According to r2SCAN+rVV10, the etch step (*Ge)GeBr3 + Br2(g) → *GeBr + GeBr4(g) (Br2 breaking the last Ge-Ge back bond) on H/Ge(111) at a coverage of one H on every top-layer Ge atom (1.25 nm² cell) has a Δμ$_⊥$ per cell (outward positive, post-step minus pre-step surface, any gas product gone) of 0.21 e Å.